First-principles data

C6H18Cl4P2Si in P21/c by DFT (LDA) → calculated band gap 4.07 eV